Calculated properties

HSE predicts that an O vacancy near the Al$_{2}$O$_{3}$/4H-SiC(0001) interface (3.1 Å into the amorphous Al2O3 from interface 2, the C face, (000-1), of 4H-SiC against Al2O3, at a site bonded to 3 Al, Fermi level at the VBM of 4H-SiC, against O2 molecules) (remark: one site in one model; a nearby site is lower; a lower state of another sort isn't counted; not checked against measurements) has an E$_{form}$(q = 0) of 5.46 eV. GGA-PBEsol predicts that ZnO (wurtzite), Ca content 4.17% of cation sites (zero pressure, one Zn$_{46}$Ca$_{2}$O$_{48}$ SQS) (remark: not checked against measurements) has a square of the thickness-mode electromechanical coupling factor k$_{t}$ of 8.0 %. HSE06 on r2SCAN geometries predicts that an O atom (bonded to 1 In and 2 Ga; 3.58 Å from the defect) at interstitial H (charge +1; as a hydroxyl; nearest metals In at 2.6 Å, Zn at 2.6 Å, Ga at 2.7 Å, In at 2.8 Å and Zn at 2.8 Å) in reduced-density amorphous InGaZnO$_{4}$ (ρ = 5.24 g cm⁻³) (remark: such values missed their lab check; a learned potential made the glass) has a NQCC C_Q for ¹⁷O of 4.60 MHz. LDA gives wurtzite AlN co-doped with Be (4.17% of cation sites) and Si (4.17% of cation sites) (zero pressure, one Al$_{44}$Be$_{2}$Si$_{2}$N$_{48}$ SQS) (remark: not checked against measurements) a cell parameter a of 3.072 Å and a c-axis lattice parameter of 4.920 Å. r²SCAN gives a Zn atom (bonded to 4 O at 1.90 to 1.98 Å) in amorphous InZnO_x (In/Zn = 1/2) (defect-free, melt-quenched sample 2) (remark: such values missed their lab check; a learned potential made the glass) a C_Q(⁶⁷Zn) of 17.9 MHz and an asymmetry parameter η of the electric field gradient tensor of 0.12. PBEsol + transition-state theory with r2SCAN vibrations gives CuAl2 in I4/mcm (0.2 at.% excess Cu) (remark: the same calculation in r2SCAN missed its lab check on diffusion in compounds; a lower path may exist) an activation energy for net-transport (non-tracer) diffusion of whole formula units along the c axis at 300 °C of 1.67 eV, a log10 of the mass-transport (not tracer) diffusion coefficient of whole formula units in cm²/s at 100 °C along the c axis of -25.0, a log10 of the mass-transport (not tracer) diffusion coefficient of whole formula units in cm²/s at 300 °C along the c axis of -17.1 and a log10 of the mass-transport (not tracer) diffusion coefficient of whole formula units in cm²/s at 400 °C along the c axis of -14.9. DD-r2SCAN predicts that Ti in an interstitial position in wurtzite GaN (spin-polarized, total moment 0 μB at charge state +4 and 1 μB at charge state +3) (remark: an unsure charge correction; such values missed their lab check) has a ΔE$_{rel}$ at q = +4, initial geometry q = +3 of 0.68 eV, a Huang–Rhys factor for lattice relaxation after the charge-state change +3 → +4, evaluated in charge state +4 of 16, an effective phonon energy at charge +4, +4/+3 configuration coordinate of 38 meV, a ΔE$_{rel}$ at q = +3, initial geometry q = +4 of 0.78 eV, a Huang–Rhys factor for lattice relaxation after the charge-state change +4 → +3, evaluated in charge state +3 of 18 and an effective phonon energy at charge +3, +4/+3 configuration coordinate of 38 meV. r2SCAN+rVV10//rev-vdW-DF2 predicts that the BH(a) → B(a) + H(a) dissociation step on the Ru(0001) facet (remark: the same calculation in rev-vdW-DF2 missed its lab check) has an activation barrier relative to the adsorbed reactant of 0.20 eV. rev-vdW-DF2//r2SCAN+rVV10 predicts that GaMe3 adsorbed on β-Si3N4(0001) with 6.0 F and 6.0 NH per nm² (coverage 0.67 × 10¹⁴ cm⁻², molecular state) (remark: not checked against measurements) has an E$_{ads}$ (negative for stable adsorption) of -0.44 eV. r2SCAN+rVV10 gives the reaction Si-O + H2O → Si-OH + H-O of one molecule with one Si-O bond in SiO$_{2}$ in a low-density amorphous state (final state, one representative site with initial d(Si–O) = 1.63 Å and ∠Si–O–Si = 127°, attacked Si neighbors 4 O, leaving O neighbors 2 Si) (remark: the glass is a bond-switching model; other bonds change too) a distance between the attacked Si and the leaving O of 3.69 Å, a separation between the Si under attack and the incoming molecule's O of 1.66 Å, a separation of the migrating hydrogen from the molecule-derived oxygen of 3.21 Å and a distance d(O–H) between the leaving and transferred atoms of 0.97 Å. ωB97M-V without VV10//ωB97X-D3(BJ) predicts that gaseous HfH(iPr)3 (name: hydridotriisopropylhafnium) has a dipole moment of 1.13 D. RPA@PBEsol//r2SCAN+rVV10 gives atomic N adsorbed on Mo(110), with half a layer of O in threefold hollows (2×1) (surface coverage 0.89 /nm²) (remark: not checked against measurements) an E$_{ads}$ (negative for stable adsorption) of -5.66 eV. r2SCAN+rVV10 predicts that a vacuum-separated ZrO$_{2}$ (110) slab containing 8 cation layers and constructed from the monoclinic structure (space group P21/c) (1×2 surface cell, no adsorbates) (remark: not checked against measurements) has a tensile (+) or compressive (−) surface stress along the cell's 5.29 Å axis of -2.70 N/m, a τ$_{⊥}$ (surface stress normal to the 5.29 Å cell edge, tension positive) of 1.63 N/m and a magnitude of the surface shear stress along the 5.29 Å cell edge of 0.21 N/m. optB88-vdW//rev-vdW-DF2 predicts that single-atom I adsorbate on the Ir(111) facet (remark: the same calculation in rev-vdW-DF2 missed its lab check) has an adsorption energy (negative values indicate binding) of -3.02 eV and a ΔE$_{form}$ (ref. HI(g) and H$_{2}$(g)) of -1.94 eV. B2GP-PLYP-D3(BJ)//ωB97X-D3(BJ) gives the polar dissociation of an isolated AlF$_{2}$Cl molecule to AlF$_{2}$⁺ and Cl⁻ by electron impact (remark: not checked against measurements) a thermodynamic threshold (T = 0 K) of 10.07 eV. PBE0-D3(BJ) on r2SCAN+rVV10 geometries predicts that the reaction Ge-S + H2O → Ge-OH + H-S of one molecule with one Ge-S bond in a-GeS$_{2}$ (scission of a representative 2.23 Å bond, with 4 S around the attacked germanium and 2 Ge subtending 109° at the leaving sulfur) (remark: a learned potential made the glass) has a calculated HOMO–LUMO gap at Γ of the initial molecule-free cell of 2.79 eV, a calculated Γ–Γ gap of the periodic cell at the reactant-complex geometry of 3.03 eV, a calculated electronic gap of the cell at k = 0 in the transition state (TS) of 2.91 eV and a calculated Γ-point electronic gap of the cell in the reaction's final state of 2.79 eV.